* Sb diffusion along the (11-22)[1-100] symmetric tilt grain boundary in hcp Ru: r2SCAN meta-GGA (remark: this method missed its lab check) energy of the substitutional Sb above the most stable state of Sb there 0.00 eV, energy of the pair of substitutional Sb and a vacancy on Ru sites above the most stable state of Sb there 1.74 eV